First-principles data

compound & system & theory & remark & result \\
\hline
aqueous-phase scission of the scandium–oxygen bond in Sc(OH)2(H2O)-OSc(OH)2(H2O) (a molecular model for Sc2O3) by H2O2 (whose oxygen–oxygen bond stays intact) & 3 further explicit waters, etchant at 1 mol/L, a path on which the metal first binds the new group & ωB97M-V/SMD//B3LYP-D4 & this method missed its lab check; includes the metal's uptake of water; the metal may hold too few waters; forms with a further bridge, which can be much lower, were left out & Gibbs free energy of the reactant complex relative to the separated reactants at 25 °C -61.3 kJ mol⁻¹; free energy of the Sc–O bond-forming transition state TS1 relative to the isolated reactants at 25 °C -38.7 kJ mol⁻¹; Gibbs free energy of the first intermediate (bond intact, new non-water ligand on the metal) relative to the separated reactants at 25 °C -64.0 kJ mol⁻¹; G(TS2) − G(separated reactants) for H transfer at 25 °C -57.0 kJ mol⁻¹; free energy of intermediate 2, with the bond unbroken and a new non-aqua ligand on the metal centre, relative to the isolated reactants at 25 °C -82.2 kJ mol⁻¹; Gibbs free energy of TS3 (Sc-O bond cleavage) relative to the separated reactants at 25 °C -33.3 kJ mol⁻¹ \\
the aqueous cleavage of the Si-O bond of SiH-O at a corner of the cage Si4O6, whose other corners bear H (a cluster model of hydrogen silsesquioxane) by HF & 3 further explicit waters, etchant at 1 mol/L, associative path & ωB97M-V/SMD//B3LYP-D4 & this method missed its lab check & Gibbs free energy of the reactant complex relative to the separated reactants at 25 °C 33.1 kJ mol⁻¹; G_rel of the Si–F bond-forming, H-transfer transition state TS1 (25 °C, zero at separated reactants) 38.7 kJ mol⁻¹; relative Gibbs energy of the intermediate adduct (25 °C, separated reactants taken as zero) 24.8 kJ mol⁻¹; ΔG of the product complex vs. separated reactants (25 °C) -52.1 kJ mol⁻¹ \\
the aqueous cleavage of the Ge-Si bond of GeH2(OH)-SiH3 (a cluster model of SiGe) by HF & 3 further explicit waters, etchant at 1 mol/L, direct path with no adduct & DLPNO-CCSD(T)/CBS//B3LYP-D4 plus ωB97M-V/SMD solvation & this method missed its lab check & Gibbs free energy of the reactant complex relative to the separated reactants at 25 °C 20.5 kJ mol⁻¹; free-energy barrier from the separated reactants at 25 °C for forming Ge–F and breaking Ge–Si with 4 H transfers 168.3 kJ mol⁻¹; ΔG of the product complex vs. separated reactants (25 °C) -10.8 kJ mol⁻¹ \\
aqueous cleavage of the Si-O bond of Si(OSiH3)2(CH3)-OSiH3 (a cluster model of a low-k organosilicate) by water (helped by H2PO4⁻) & 3 further explicit waters, etchant at 1 mol/L, associative path & ωB97M-V/SMD//B3LYP-D4 & this method missed its lab check & Gibbs free energy of the reactant complex relative to the separated reactants at 25 °C 26.3 kJ mol⁻¹; free energy of the Si–O bond-forming transition state TS1 relative to the isolated reactants at 25 °C 80.2 kJ mol⁻¹; G_rel of the 1st intermediate (adduct, T = 25 °C, referenced to separated reactants) 73.5 kJ mol⁻¹; ΔG of the second intermediate vs. separated reactants (adduct, 25 °C) 81.8 kJ mol⁻¹; Gibbs free energy change from the isolated reactants to the third transition state (coupled Si-O cleavage and H transfer) at 25 °C 84.6 kJ mol⁻¹; ΔG of the product complex vs. separated reactants (25 °C) 29.7 kJ mol⁻¹ \\
H3PO4-assisted hydrolysis of the Si–N bond in the silicon nitride cluster model Si(NH2)2(OH)-N(SiH3)2 in aqueous solution & 3 further explicit waters, etchant at 1 mol/L, associative path & r²SCAN-D4/SMD//B3LYP-D4 & this method missed its lab check & Gibbs free energy of the reactant complex relative to the separated reactants at 25 °C -7.8 kJ mol⁻¹; free energy of the Si–O bond-forming transition state TS1 relative to the isolated reactants at 25 °C -3.3 kJ mol⁻¹; G_rel of the 1st intermediate (adduct, T = 25 °C, referenced to separated reactants) -34.9 kJ mol⁻¹; G(TS2) − G(separated reactants) for H transfer at 25 °C -21.5 kJ mol⁻¹; ΔG of the second intermediate vs. separated reactants (adduct, 25 °C) -55.9 kJ mol⁻¹; G(TS3, Si-O forming) − G(separated reactants) at 25 °C -37.1 kJ mol⁻¹ \\
aqueous cleavage of the Si-Si bond of SiF-Si under the dimer of a nine-atom cage cut from Si(100) and capped with H (a cluster model of silicon) by F⁻ & 3 further explicit waters, etchant at 1 mol/L, associative path & ωB97M-V/C-PCM//B3LYP-D4 & this method missed its lab check & Gibbs free energy of the reactant complex relative to the separated reactants at 25 °C 34.0 kJ mol⁻¹; G_rel of the 1st intermediate (adduct, T = 25 °C, referenced to separated reactants) 16.6 kJ mol⁻¹; Gibbs energy of the 2nd intermediate with respect to the infinitely separated reactants at 25 °C (bond ruptured, new group attached to the centre) 46.4 kJ mol⁻¹; Gibbs free energy of intermediate 3 (bond cleaved, new group on the central atom) relative to the separated reactants at 25 °C 49.6 kJ mol⁻¹; Gibbs free energy of the fourth transition state (H transfer) relative to the separated reactants at 25 °C 50.7 kJ mol⁻¹; ΔG of the product complex vs. separated reactants (25 °C) -94.9 kJ mol⁻¹ \\
aqueous cleavage of the Si-O bond of Si(OSiH3)2(CH3)-OSiH3 (a cluster model of a low-k organosilicate) by HO2⁻ (keeping its O-O bond) & 3 further explicit waters, etchant at 1 mol/L, associative path & ωB97M-V/C-PCM//B3LYP-D4 & this method missed its lab check & Gibbs free energy of the reactant complex relative to the separated reactants at 25 °C 32.2 kJ mol⁻¹; free energy of the Si–O bond-forming transition state TS1 relative to the isolated reactants at 25 °C 47.4 kJ mol⁻¹; relative Gibbs energy of the intermediate adduct (25 °C, separated reactants taken as zero) 15.4 kJ mol⁻¹; relative free energy of TS2 at 25 °C (Si-O cleavage, separated reactants taken as zero) 51.5 kJ mol⁻¹; ΔG of the product complex vs. separated reactants (25 °C) 16.5 kJ mol⁻¹ \\
aqueous V-O scission with OH⁻ as the etching species (VO(OH)2-OVO(OH)2 cluster for V2O5) & 3 further explicit waters, etchant at 1 mol/L, hydrolysis & LC-ωPBE-D3(BJ)/SMD//B3LYP-D4 & this method missed its lab check; includes the metal's uptake of water; the metal may hold too few waters; forms with a further bridge, which can be much lower, were left out & Gibbs free energy of the reactant complex relative to the separated reactants at 25 °C -55.7 kJ mol⁻¹; free energy barrier to V–O bond breaking measured from the isolated reactants at 25 °C -16.2 kJ mol⁻¹; ΔG of the product complex vs. separated reactants (25 °C) -30.9 kJ mol⁻¹ \\
H3PO4-assisted hydrolysis of the Si–N bond in the silicon nitride cluster model Si(NHSiH3)2F-NHSiH3 in aqueous solution & 3 further explicit waters, etchant at 1 mol/L, associative path & ωB97M-V/SMD//B3LYP-D4 & this method missed its lab check & Gibbs free energy of the reactant complex relative to the separated reactants at 25 °C 30.1 kJ mol⁻¹; G_rel of the 1st intermediate (adduct, T = 25 °C, referenced to separated reactants) 35.7 kJ mol⁻¹; Gibbs free energy of TS2 (2 H transfers) relative to the separated reactants at 25 °C 39.2 kJ mol⁻¹; ΔG of the second intermediate vs. separated reactants (adduct, 25 °C) 6.8 kJ mol⁻¹; G(TS3, H transfer) − G(isolated reactants) at 25 °C 36.2 kJ mol⁻¹; Gibbs free energy of the third intermediate (adduct) relative to the separated reactants at 25 °C 10.4 kJ mol⁻¹ \\
aqueous cleavage of the Si-H bond of Si(SiH3)(NH2)(OH)-H (a cluster model of silicon with nitrogen) by F⁻ & 3 further explicit waters, etchant at 1 mol/L, associative path & r²SCAN-D4/SMD//B3LYP-D4 & this method missed its lab check & Gibbs free energy of the reactant complex relative to the separated reactants at 25 °C 18.0 kJ mol⁻¹; free energy of the Si–F bond-forming transition state TS1 relative to the isolated reactants at 25 °C 67.6 kJ mol⁻¹; G_rel of the 1st intermediate (adduct, T = 25 °C, referenced to separated reactants) 30.0 kJ mol⁻¹; G(TS2) − G(separated reactants) for H transfer at 25 °C 50.0 kJ mol⁻¹; ΔG of the second intermediate vs. separated reactants (adduct, 25 °C) 19.5 kJ mol⁻¹; G(TS3, Si-O forming) − G(separated reactants) at 25 °C 56.4 kJ mol⁻¹ \\
aqueous cleavage of the Si-N bond of Si(NH2)3-NH2 (a cluster model of silicon nitride) by water (helped by NH4⁺) & 3 further explicit waters, etchant at 1 mol/L, associative path & PBE0-D3(BJ)/SMD//B3LYP-D4 & this method missed its lab check & Gibbs free energy of the reactant complex relative to the separated reactants at 25 °C -5.0 kJ mol⁻¹; G_rel of the Si–O bond-forming, H-transfer transition state TS1 (25 °C, zero at separated reactants) 36.5 kJ mol⁻¹; relative Gibbs energy of the intermediate adduct (25 °C, separated reactants taken as zero) -14.8 kJ mol⁻¹; relative free energy of TS2 at 25 °C (Si-N cleavage, separated reactants taken as zero) -6.9 kJ mol⁻¹; ΔG of the product complex vs. separated reactants (25 °C) -95.4 kJ mol⁻¹ \\
hydrolysis of the Si–C bond of Si(OSiH3)(OH)2-CH3 (a low-k organosilicate cluster model) in aqueous solution & 3 further explicit waters, in pure water, associative path & ωB97M-V/C-PCM//B3LYP-D4 & this method missed its lab check & Gibbs free energy of the reactant complex relative to the separated reactants at 25 °C 12.3 kJ mol⁻¹; G_rel of the 1st intermediate (adduct, T = 25 °C, referenced to separated reactants) 111.8 kJ mol⁻¹; Gibbs free energy of TS2 (2 H transfers) relative to the separated reactants at 25 °C 114.0 kJ mol⁻¹; ΔG of the second intermediate vs. separated reactants (adduct, 25 °C) 62.1 kJ mol⁻¹; Gibbs energy of the third transition state relative to the separated reactants (Si-C breaks and 2 H transfers, 25 °C) 205.2 kJ/mol; ΔG of the product complex vs. separated reactants (25 °C) -78.4 kJ mol⁻¹ \\
aqueous cleavage of the Si-Si bond of SiH3-SiH3 (a cluster model of silicon) by HF2⁻ with NH4⁺ & 3 further explicit waters, etchant at 1 mol/L, its parts already together, associative path & LC-ωPBE-D3(BJ)/SMD//B3LYP-D4 & this method missed its lab check & Gibbs free energy of the reactant complex relative to the separated reactants at 25 °C 25.4 kJ mol⁻¹; free energy of the Si–F bond-forming transition state TS1 relative to the isolated reactants at 25 °C 83.1 kJ mol⁻¹; relative Gibbs energy of the intermediate adduct (25 °C, separated reactants taken as zero) 70.7 kJ mol⁻¹; ΔG‡ measured from the separated reactants at 25 °C (TS2: Si–Si scission and H transfer) 114.7 kJ mol⁻¹; ΔG of the product complex vs. separated reactants (25 °C) -64.9 kJ mol⁻¹ \\
the aqueous cleavage of the Ge-Si bond of GeHF2-SiH3 (a cluster model of SiGe) by water & 3 further explicit waters, in pure water, associative path & ωB97M-V/C-PCM//B3LYP-D4 & this method missed its lab check & Gibbs free energy of the reactant complex relative to the separated reactants at 25 °C 13.6 kJ mol⁻¹; G_rel of the Ge–O bond-forming, H-transfer transition state TS1 (25 °C, zero at separated reactants) 65.8 kJ mol⁻¹; relative Gibbs energy of the intermediate adduct (25 °C, separated reactants taken as zero) 39.8 kJ mol⁻¹; Gibbs energy of the Ge–Si cleavage/H-transfer transition state TS2 at 25 °C relative to the reactants at infinite separation 177.3 kJ mol⁻¹; ΔG of the product complex vs. separated reactants (25 °C) -1.1 kJ mol⁻¹ \\
the aqueous cleavage of the Si-H bond of SiH(GeH3)2-H (a cluster model of SiGe) by F⁻ & 3 further explicit waters, etchant at 1 mol/L, associative path & LC-ωPBE-D3(BJ)/SMD//B3LYP-D4 & this method missed its lab check & Gibbs free energy of the reactant complex relative to the separated reactants at 25 °C 34.5 kJ mol⁻¹; free energy of the Si–F bond-forming transition state TS1 relative to the isolated reactants at 25 °C 63.9 kJ mol⁻¹; relative Gibbs energy of the intermediate adduct (25 °C, separated reactants taken as zero) 60.3 kJ mol⁻¹; Gibbs free energy of TS2 (Si–H bond cleavage with H transfer) relative to the separated reactants at 25 °C 127.6 kJ mol⁻¹; ΔG of the product complex vs. separated reactants (25 °C) -0.1 kJ mol⁻¹ \\
aqueous oxidation of the Si-Si bond of Si(GeH3)(SiH3)(OH)-SiH3 (a cluster model of SiGe) by HO2⁻ & 3 further explicit waters, etchant at 1 mol/L, multistep oxidation & LC-ωPBE-D3(BJ)/SMD//B3LYP-D4 & this method missed its lab check & Gibbs free energy of the reactant complex relative to the separated reactants at 25 °C -15.7 kJ mol⁻¹; free energy of the Si–O bond-forming transition state TS1 relative to the isolated reactants at 25 °C 25.6 kJ mol⁻¹; relative Gibbs energy of the intermediate adduct (25 °C, separated reactants taken as zero) 12.1 kJ mol⁻¹; G(TS2) − G(separated reactants) for Si–O bond making, Si–Si and O–O bond breaking and H transfer at 25 °C 38.5 kJ mol⁻¹; ΔG of the product complex vs. separated reactants (25 °C) -523.1 kJ mol⁻¹ \\